Simulation summary

gas-phase dissociative ionization e⁻ + RhCp(C2Me2) → RhCp⁺ + MeC≡CMe + 2 e⁻, C2Me2: 2-butyne by r2SCAN-D4//ωB97X-D3(BJ) (remark: not checked against measurements) -> thermochemical threshold energy at 0 K 9.37 eV
amorphous phase of In-Ga-Zn-O with 1:4:1 cation stoichiometry, Ga atom (bonded to 5 O; 2.83 Å from the defect) at an O vacancy holding one H (charge -1; as H on metal; the missing O was bonded to 3 Ga; nearest metals Ga at 1.8 Å, Ga at 2.2 Å, Ga at 2.4 Å, Ga at 2.8 Å and Zn at 3.2 Å) by HSE06 on r2SCAN geometries (remark: such values missed their lab check; a learned potential made the glass; it may ionize in a larger cell; metals trap two of the electrons, and in HSE06 such forms are almost never as stable as charge +1; the sign means little, as η is near 1) -> quadrupole coupling C_Q of ⁷¹Ga 16.8 MHz
MFM capacitor of tetragonal (P4mm) BaTiO3 (001) with its TiC(001) top and bottom electrodes shorted, 16 cation planes thick, ending in TiO2 below and BaO above, rock-salt TiC strained to fit the film, abrupt single-domain model, polarized away from the top interface, planes counted from the interface that the polarization points away from by r2SCAN+rVV10 (remark: not checked against measurements; the electrode is strained by up to 8.2%) -> out-of-plane polar cation-anion offset in cation plane 1 0.29 Å, out-of-plane polar cation-anion offset in cation plane 2 0.14 Å, out-of-plane polar cation-anion offset in cation plane 3 0.15 Å, out-of-plane polar cation-anion offset in cation plane 4 0.15 Å, out-of-plane polar cation-anion offset in cation plane 5 0.13 Å, out-of-plane polar cation-anion offset in cation plane 6 0.14 Å
isolated neutral Br–Sr atom pair, ΔE = E_pair − ΣE_atom, lowest electronic state identified by scalar-relativistic MP2 (remark: not checked against measurements) -> interaction energy (2.4 Å apart) -3.187 eV
gas-phase reaction GeCl3(NEt2) → GeHCl3 + EtN=CHMe by transition-state theory on r2SCAN-D4//PBE0-D3(BJ) (remark: not checked against measurements) -> log10 of the high-pressure rate constant in s⁻¹ (200 °C) -14.9, log10 of the high-pressure rate constant in s⁻¹ (300 °C) -10.0, log10 of the high-pressure rate constant in s⁻¹ (400 °C) -6.5
TiSi2 (space group Fddd), Br at a vacancy trap on the Ti sublattice, Br coordinated by 4 Ti and 10 Si, one Si displaced from its site onto the Ti sublattice, vacancy formation energy included, Br from HBr with H2 as by-product, removed Ti referenced to elemental Ti by PBEsol on rescaled r2SCAN geometries (remark: not checked against measurements) -> solution energy (without zero-point energy) 5.61 eV, solution energy (with zero-point energy from r2SCAN) 5.62 eV
an isolated pair of neutral Mg and Ag atoms, lowest electronic state found by scalar-relativistic r2SCAN -> highest occupied orbital energy (0.5 Å apart) -5.96 eV, highest occupied orbital energy (0.6 Å apart) -5.77 eV, highest occupied orbital energy (0.7 Å apart) -4.65 eV, highest occupied orbital energy (0.8 Å apart) -4.86 eV, highest occupied orbital energy (0.9 Å apart) -4.82 eV, highest occupied orbital energy (1 Å apart) -4.17 eV
a free-standing (110) film of 2 cation layers cut from tetragonal (P42/nmc) ZrO2, indexed on a 3.6 × 3.6 × 5.2 Å cell, bare, held to its symmetry by r2SCAN+rVV10 (remark: this method missed its lab check; keeps its phase only while its symmetry is held) -> change from the bulk in the spacing between cation layers 1 and 2 (counted from the surface, mean of both faces) 3.5 %
unimolecular decomposition of GeBr3I(g) to GeBr2I(g) and Br(g) by CCSD(T)//ωB97X-D3(BJ) (remark: not checked against measurements) -> bond dissociation energy at 0 K 3.02 eV
the reaction W((CH3)3CN)2(N(CH3)2)* → W((CH3)3CN)(N(CH3)2)* + (CH3)3CN* on W(110) by rev-vdW-DF2 (remark: this method puts whole depositions too far uphill) -> reaction energy (each species adsorbed separately) -1.21 eV
Pt(MeCp)Me3 adsorbed on bare Ru(0001), coverage 0.99 × 10¹⁴ cm⁻², molecular state by rev-vdW-DF2 (remark: partly dissociated, with a bond stretched by over 18%; at best metastable, as a reacted form is lower in r2SCAN+rVV10) -> shortest bond from adsorbate C to surface Ru 2.20 Å
bare (110) surface of rutile TiO2, reaction Ti(CH3COO)2* + CH3COOH(g) → Ti(CH3COO)3* + H* (on O) at a top Ti atom (originally bonded to 5 O), surface unit cell of 1.15 nm² by rev-vdW-DF2//r2SCAN+rVV10 (remark: not checked against measurements; a state may be metastable; sensitive to the slab's thickness) -> reaction energy of the ligand's uptake -0.60 eV
substitutional Cu on the Nb site in amorphous NbN, unweighted average over sites by RPBE on r2SCAN geometries (remark: not checked against measurements; a learned potential made the glass) -> substitution energy (against bulk Cu and bulk Nb) 2.19 eV
sapphire (Al2O3), (H_i–N_O) defect complex, charge -1, spin 1/2, about C1 symmetry, nucleus: O with 4 Al at 1.87 to 1.98 Å and 1 H at 2.04 Å, 2.04 Å from the atom with the most spin, mean of 2 alike by r2SCAN on HSE06 geometries (remark: this charge is never the stable one; in a test radical the isotropic part was over 25% off the all-electron value) -> isotropic ¹⁷O hyperfine coupling a -41.6 MHz, axial ¹⁷O hyperfine coupling b (A∥ = a + 2b) -9.42 MHz
CH3C(CH2)OH* on the Si-terminated RhSi(011) surface (MnP structure type, axes b < a < c) by rev-vdW-DF2 (remark: this method missed its lab check on binding energies) -> harmonic free energy of adsorption at 10 Pa (200 °C) 0.15 eV, harmonic free energy of adsorption at 10 Pa (300 °C) 0.41 eV, harmonic free energy of adsorption at 10 Pa (400 °C) 0.67 eV
Ge, Cu_i by DD-RSH-CAM -> distance from the Cu atom to its nearest neighbour, Ge (charge +1) 2.45 Å